formula, space group, case, method, remark, change in the rigid work of separation per C atom (from the pure crystal's) [eV], "peak traction (in rigid separation, estimated at r2SCAN's peak opening) [GPa]", "relative change in the peak traction (from the pure crystal's, estimated at r2SCAN's peak opening) [%]"
Ir, No. 225, "decohesion at a (111) layer of interstitial carbon atoms, carbon sheet concentration 3.91/nm², equivalent to 1 in every 4 primitive planar cells, neutral supercell, split at an interlayer distance of 2.22 Å", r²SCAN+rVV10 on r²SCAN geometries, not checked against measurements, -1.76, 38.4, -14.9